When hexagonal intermetallic NbCoRu (P6$_{3}$/mmc, No. 194) is calculated with r²SCAN, the real relative permittivity (n² − k²) at 633 nm is 14 and the Im(ε) at 633 nm is 40.